Calculated properties

Q: What does optB88-vdW//rev-vdW-DF2 give for the decomposition of surface-bound CHC to surface-bound C2 and H on Ru(0001) with 7.9 coadsorbed CO per nm² (supercell area of 1.02 nm²) (remark: not checked against measurements)?
A: The energy of reaction with all species adsorbed separately is 0.80 eV.

Task: estimate the PBE0-D3(BJ) on r2SCAN+rVV10 geometries result for the reaction Si-N + H2 → Si-H + H-N of one molecule with one Si-N bond in amorphous hydrogenated silicon nitride (SiN:H) with 20 atomic percent hydrogen (simulation cell Si44N62H26) (local geometry of one bond selected for a low transition state: length 1.88 Å, Si–N–Si angles involving it 119° and 129°, 4 N nearest neighbours at the attacked Si, 3 Si at the leaving N) (remark: the same calculation in r2SCAN+rVV10 missed its lab check on reaction energies; the glass is a bond-switching model; counted from a lower form of the glass).
Answer: ΔE_rxn (vs. free molecule + empty glass, negative = favourable) -0.90 eV

Task: estimate the RPBE//rev-vdW-DF2 result for the reaction AlHF* → AlH* + F* on Al-terminated Al3Ta(110) (remark: this method puts whole depositions too far uphill).
Answer: energy of reaction with all species adsorbed separately 0.57 eV

Q: What does optB88-vdW//rev-vdW-DF2 give for SiH3SiHSiH3(ads) → SiH3SiH(ads) + SiH3(ads) on TaSi2(10-12) with Si termination (remark: not checked against measurements; an adsorbate has partly split)?
A: The energy of reaction with all species adsorbed separately is -0.58 eV.

Task: estimate the HSE06-D3(BJ)//r2SCAN+rVV10 result for the reaction SiH2(g) → SiH2* (addition to dangling bonds; the Si atom bridges the two sites) at two bonded surface atoms (bare Ge and bare Ge) on Ge(110) surface with its remaining dangling bonds terminated by H (1.36 nm² supercell) (remark: not checked against measurements; a structure isn't fully relaxed).
Answer: overall reaction energy, from the separated reactants to the product -2.85 eV

Q: What does RPBE//rev-vdW-DF2 give for the reaction CHCHCCHC* → CCHCCHC* + H* on Rh(111) (remark: not checked against measurements)?
A: The energy of reaction with all species adsorbed separately is 0.35 eV.

Task: estimate the RPBE//rev-vdW-DF2 result for Al(CH3)ClI(a) → Al(CH3)I(a) + Cl(a) on the Al-terminated (110) face of Al3Ti (remark: this method puts whole depositions too far uphill).
Answer: energy of reaction with all species adsorbed separately 0.12 eV

Q: What does rev-vdW-DF2//r2SCAN+rVV10 give for the reaction O-H* + O-Hf(NEtMe)3* → (O)2Hf(NEtMe)2* + HNEtMe (later ligand exchange; following O-H* + Hf(NEtMe)4 → O-Hf(NEtMe)3* + HNEtMe; the grafted Hf is bonded to one O and two OH of the surface) on hydroxyl-terminated α-Al2O3(0001), 15.3 bridging OH per nm² (1.37 nm² supercell) (remark: not checked against measurements)?
A: The reaction energy to the separated products is 0.61 eV, the ΔE_rxn (separated products, best site found) is 0.07 eV, the ΔE_rxn (adsorbed products, before desorption) is -0.31 eV and the desorption energy of the volatile product is 0.92 eV.